| Crystal | Space group | System | Method | Remark | Substitutional energy [eV] |
|---|---|---|---|---|---|
| chalcopyrite SnCdP2 | I-42d | lead at the cadmium position, site fraction 1/8 | PET-OMAD-S (machine-learned potential) | - | 1.3 |
| Sc5Pt4Ga | P4/mmm | Hg substituting for Ga, 1 in 4 | r²SCAN | - | 0.4 |
| Te4O9 | R-3 | iodine at the tellurium position (6-fold site), site fraction 1/8 | HSE06+D3(BJ) | doubtful: it includes the strain energy of another functional's geometry | 3.7 |
| V2MgO6 | C2/c | copper at the magnesium position, site fraction 1/4 | HSE06 | doubtful: it includes the strain energy of another functional's geometry | 4.9 |
| Heusler SnCo2Mn | - | niobium at the tin position, site fraction 1/8 | PET-OMat-S (machine-learned potential) | - | 0.1 |
| B1 InAs | - | germanium at the arsenic position, site fraction 1/16 | PET-OMAD-S (machine-learned potential) | - | 0.6 |
| Bi2FeMgO6 | R3 | lithium at the magnesium position, site fraction 1/4 | BEEF-vdW | doubtful: it includes the strain energy of another functional's geometry | 1.7 |
| L12 Cu3Pd | - | bismuth at the copper position, site fraction 1/24 | BEEF-vdW | doubtful: it includes the strain energy of another functional's geometry | 0.4 |
| SrCu2Al3 | Cmcm | Ga substituting for Al (7-fold site), 1 in 12 | PBEsol | - | -0.1 |
| Au2Sc3Mg | Pmc21 | lead at the magnesium position, site fraction 1/4 | SevenNet-l3i5 (machine-learned potential) | - | 0.0 |
| Zn2Cd4MgTe7 | Imm2 | mercury at the zinc position (site 1 of 2), site fraction 1/4 | MACE-MPA-0 (machine-learned potential) | - | 0.6 |
| InPdRhY | F-43m | gold at the rhodium position, site fraction 1/8 | PBEsol | - | 0.0 |
| Al5Ga3N7As | Cm | tin at the gallium position (site 1 of 3), site fraction 1/6 | PBEsol | - | 2.1 |
| CuIr4La2P3 | P-4m2 | calcium at the lanthanum position, site fraction 1/6 | PBEsol | - | 0.8 |
| Hf2Si | I4/mcm | silver at the hafnium position, site fraction 1/16 | PET-OMAD-S (machine-learned potential) | - | 1.9 |
| PdTi3 | Pm-3n | mercury at the palladium position, site fraction 1/8 | r²SCAN | - | 0.7 |